Formula & Case & Functional & Remark & Harmonic wavenumber [cm-1] & Harmonic wavenumber with D in place of H [cm-1] \\
\hline
amorphous SiO$_2$ surface with 4.1 OH groups per nm² & band of the Si-Cl stretch of Cl bonded to Si (one mode per cell) at the reacting site after the step O-H* + SiMe3Cl → O-SiMe2Cl* + CH4, 1.5 nm² cell & r²SCAN+rVV10 & such values missed their lab check in r2SCAN+rVV10; one small patch, and a learned potential made the glass; the product may have lower forms; less sure, as it couples to atoms that were held & 466 & 452 \\